DFT results

According to DFT-PBE, LuFeCrO$_{4}$ (R3m, #160) (+1.2% uniaxial strain along [0001]) has an avg. transverse strain ε$_{T}$ of -0.341 %.
At the HSE06@PBE level, CdHgZnSe$_{3}$ (Imm2, #44) shows a calculated VBM–CBM gap of 1.0 eV.
According to PET-OMat-S (machine-learned potential), GaBAsSb (Pmm2) has a lowest optical phonon frequency at Γ (imaginary shown as negative) of 87.20 1/cm.
At the DFT-PBE level, a sheet of HfSeTe shows a near-Fermi-level density of states (DOS, window half-width ≈ 0.2 eV) of 0.154 states/eV per atom.
At the DFT-PBE level, Ca$_{2}$Ni$_{4}$Cu$_{2}$P$_{5}$ (I4/mmm, #139) shows a total magnetic moment per atom of 0.0 μ_B/atom.
At the MACE-MPA-0 (machine-learned potential) level, Pb$_{2}$BiNbO$_{6}$ (Pmm2, #25) (remark: doubtful: it includes the strain energy of another functional's geometry) shows a formation energy per atom of -1.8 eV per atom.
At the DFT-r2SCAN level, Cu$_{15}$Al$_{4}$ (P4/mmm, #123) (-3% biaxial strain in the (001) plane) shows a near-Fermi-level density of states (DOS, window half-width ≈ 0.4 eV) of 0.286 states/eV per atom and a mean in-plane stress σ$_{∥}$ (positive = tensile) of -5.406 GPa.
According to PBE0, ordered In$_{0.5}$Al$_{0.5}$Sb (P$\bar{4}$m2, #115) (+0.8% uniaxial strain along [001]) has a calculated VBM–CBM gap of 1.9 eV.